At the HSE06 on r2SCAN geometries level, a Zn atom (bonded to 4 O; 3.47 Å from the defect) at interstitial H (charge +1; as a hydroxyl; nearest metals Zn at 2.3 Å, Ga at 2.4 Å, Zn at 2.8 Å, Zn at 2.9 Å and Zn at 3.1 Å) in low-density a-InGaZnO4 (ρ = 5.53 g/cm³) (remark: such values missed their lab check; a learned potential made the glass) shows a ⁶⁷Zn quadrupolar coupling constant C_Q of -18.9 MHz.